crystal	symmetry	case	method	calculated band-gap energy [eV]
Li2TlAsS4	No. 121	-	SCAN0	3.37
PtCu6	No. 148	(11-20) surface plane, 10.2 Å thick	DFT-r2SCAN	0.00